Within HSE, substitutional Sn on the Hf site adjacent to a missing O atom (Sn_Hf–v_O) in monoclinic hafnium oxide (on the O site with 3 Hf neighbours at a mean 2.08 Å, net spin 1 μB at charge +1 and 0 μB at charge 0) (remark: one charge is never the lowest (negative U); such values missed their lab check) is found to have a reorganisation energy λ for q = +1, starting at the q = 0 equilibrium geometry of 1.37 eV, an electron–phonon coupling strength (Huang–Rhys factor) in charge state +1, from the geometry of charge state 0 of 54, a ħω_eff, charge state q = +1, along the +1/0 configuration coordinate of 22 meV, a reorganisation energy λ for q = 0, starting at the q = +1 equilibrium geometry of 1.36 eV, an electron–phonon coupling strength (Huang–Rhys factor) in charge state 0, from the geometry of charge state +1 of 54 and a ħω_eff, charge state q = 0, along the +1/0 configuration coordinate of 21 meV.